rhombohedral CaPb2Br6 (R-3m) | r2SCAN+rVV10 | bulk modulus B0: 16 GPa